{"formula": "Bi2CaO4", "sg": "No. 15", "case": "bismuth vacancy defect, 8f site at (0.08, 0.26, 0.99), most favorable growth conditions for the defect", "xc": "r²SCAN with HSE06 band edges", "remark": "further charges may be stable", "formation energy for EF in the middle of the band gap [eV]": 2.97}
{"formula": "NbLa3O7(101)", "sg": "No. 63", "case": "top layer half a plane of O, then O and O, from the bulk band edges", "xc": "HSE06", "ionization energy [eV]": 6.65}
{"formula": "HfBa2Se2S2", "sg": "No. 139", "case": "hafnium-on-barium antisite defect, optimal growth conditions for forming the defect", "xc": "r²SCAN+rVV10 with HSE06 band edges", "remark": "further charges may be stable", "formation energy (charge +3, Fermi level at VBM) [eV]": -1.71, "formation energy (charge +2, Fermi level at VBM) [eV]": -1.84, "formation energy (charge +1, Fermi level at VBM) [eV]": -0.46, "formation energy (charge 0, Fermi level at VBM) [eV]": 0.94}
{"formula": "ZnCaOS", "sg": "No. 186", "case": "oxygen vacancy defect", "xc": "DD-RSH-CAM", "remark": "further charges may be stable", "(2+/+) defect level above the top of the valence band [eV]": 2.11, "(2+/+) defect level below the bottom of the conduction band [eV]": 2.86, "(+/0) defect level above the top of the valence band [eV]": 2.56, "(+/0) defect level below the bottom of the conduction band [eV]": 2.41}
{"formula": "BiI3", "sg": "No. 162", "case": "iodine interstitial", "xc": "r²SCAN+rVV10 with HSE06 band edges", "zero-phonon line for hole capture in charge state -1 [eV]": 1.44, "Franck–Condon shift for hole capture at charge -1 [eV]": 0.60, "average vibrational quantum for hole capture by a center of charge -1 [meV]": 7, "Huang–Rhys factor (lower bound) for hole capture in the -1 charge state": 86.5, "classical hole capture barrier (q = -1) [eV]": 0.30, "Eem (radiative h⁺ capture, initial charge -1) [eV]": 0.84}
{"formula": "Mo3P(100)", "sg": "No. 121", "case": "top layer Mo, then P (out of Mo2P), 2 Mo (out of Mo2P) and 2 Mo", "xc": "r²SCAN", "surface energy γ [J m⁻²]": 2.47}
{"formula": "Co2AlB2", "sg": "Cmmm", "case": "(010) surface, ending in Co over B and, on the other side, ending in Al over Co", "xc": "r²SCAN", "average surface energy [J m⁻²]": 2.07, "azimuthally averaged mean surface stress (tensile > 0) [N/m]": 1.0}
{"formula": "D019 Co3Mo(0001)", "sg": "No. 194", "case": "top layer Co3Mo, then Co3Mo", "xc": "r²SCAN", "on-site magnetic moment μ of the outermost Co atoms [μ_B]": 1.54}
{"formula": "SrPd2P2", "sg": "I4/mmm", "case": "Pd and Sr on each other's sites, charge: 0", "xc": "r²SCAN", "energy cost of swapping two nearby atoms [eV]": 4.12}
{"formula": "Zr7Ba2O16", "sg": "No. 148", "case": "zirconium interstitial", "xc": "HSE06", "remark": "further charges may be stable", "(+/0) defect level above the top of the valence band [eV]": 4.64, "(+/0) defect level below the bottom of the conduction band [eV]": 0.78}
{"formula": "monoclinic HfO2", "sg": "No. 14", "case": "oxygen vacancy defect next to an oxygen vacancy defect", "xc": "PBE0", "binding energy of the complex (v_O^2+ + v_O^2+ → (v_O-v_O)^4+, energy cost of separating the pair) [eV]": -0.88, "binding energy of the complex (v_O^+ + v_O^2+ → (v_O-v_O)^3+, energy cost of separating the pair) [eV]": -0.40, "binding energy of the complex (v_O^+ + v_O^+ → (v_O-v_O)^2+, energy cost of separating the pair) [eV]": -0.23, "binding energy of the complex (v_O^0 + v_O^+ → (v_O-v_O)^+, energy cost of separating the pair) [eV]": 0.17, "binding energy of the complex (v_O^0 + v_O^0 → (v_O-v_O)^0, energy cost of separating the pair) [eV]": 0.07, "binding energy of the complex (v_O^- + v_O^0 → (v_O-v_O)^-, energy cost of separating the pair) [eV]": 0.49}
{"formula": "GaZr2(101)", "sg": "No. 140", "case": "top layer Zr, then Ga", "xc": "r²SCAN", "workfunction [eV]": 3.59}
{"formula": "RhPSe", "sg": "No. 198", "case": "nitrogen substituting for selenium, optimal growth conditions for forming the defect", "xc": "r²SCAN with HSE06 band edges", "formation energy for EF in the middle of the band gap [eV]": 3.05}
{"formula": "Ga0.5In0.5TaO4", "sg": "P2/c", "case": "random alloy", "xc": "r²SCAN", "ΔEf [eV atom⁻¹]": -2.65}
{"formula": "Fe3Mn5(110)", "sg": "No. 65", "case": "top layer MnFe, then Fe and, on the other side, top layer Fe, then Mn", "xc": "r²SCAN", "average surface energy [J m⁻²]": 2.16, "azimuthally averaged mean surface stress (tensile > 0) [N/m]": 1.0}
{"formula": "Bi2OS2", "sg": "No. 129", "case": "fluorine substituting for oxygen", "xc": "r²SCAN+rVV10 with HSE06 band edges", "(+/0) defect level above the top of the valence band [eV]": 1.28, "(+/0) defect level below the bottom of the conduction band [eV]": 0.00}